With LAK on r2SCAN geometries, we obtain for a Ga atom (bonded to 5 O at 1.81 to 2.03 Å) in a-In-Ga-O (cation ratio In:Ga = 1:2) (defect-free, melt-quenched sample 8) (remark: such values missed their lab check; a learned potential made the glass) a ⁷¹Ga quadrupole coupling C_Q (eQV_zz/h) of -24.0 MHz.
With HSE06 on r2SCAN geometries, we obtain for a Ga atom (bonded to 5 O; 2.66 Å from the defect) at an O vacancy holding two H (charge +2; as one H on metal and a hydroxyl; the missing O was bonded to 2 In and 2 Ga; nearest metals Ga at 1.7 Å, In at 2.3 Å, In at 2.4 Å, Ga at 2.6 Å and In at 3.5 Å) in amorphous multicomponent oxide with In, Ga and Zn cations in a mole ratio of 3:2:1 (remark: such values missed their lab check; a learned potential made the glass) a ⁷¹Ga quadrupole coupling C_Q (eQV_zz/h) of -19.1 MHz.